Calculated properties

bare (0001)-oriented ruthenium surface, surface Ru atom (bonded to H and 9 Ru, and to C and Si of the adsorbate; 0.1 Å above the adsorbate-free surface's top heavy atom; one of 2 alike) beside reacted SiHMe3 (split into C3H9Si (on Ru) and H (on Ru)), coverage 0.99 per nm²; RPBE ΔSCF on r2SCAN+rVV10 geometries (remark: its lab check passed, but had no case like this; other products may be lower); core-level Ru 3d5/2 binding energy (from the Fermi level, calibrated to one measured line) 279.75 eV; core-level Ru 3d5/2 binding-energy shift (relative to the substrate's own line) -0.25 eV